Computed values

When HfTa₂NbC₄ (112̄0) [#160] (7.9 Å slab) is calculated with GGA-PBEsol, the mean density of states in a window of roughly ±0.2 eV centred on E_F is 0.348 states/eV per atom. When a neutral Sc-on-In antisite defect (site 1 of 2) in ScIn₂AlN₄ [#10] (32-site supercell, all Δμ = 0 relative to the elemental phases) is calculated with HSE (remark: doubtful: it includes the strain energy of another functional's geometry), the defect formation energy is -4.75 eV. When a neutral Ta-on-Hf antisite defect in HfTaSSe₃ [#156] (24-site supercell, all Δμ = 0 relative to the elemental phases) is calculated with LDA (remark: doubtful: it includes the strain energy of another functional's geometry), the defect formation energy is 1.61 eV. We ran TPSS on BaMgLaBiO₅ [#44] (remark: doubtful) and found that its directionally averaged hole effective mass (harmonic mean) is 1.677 m_e.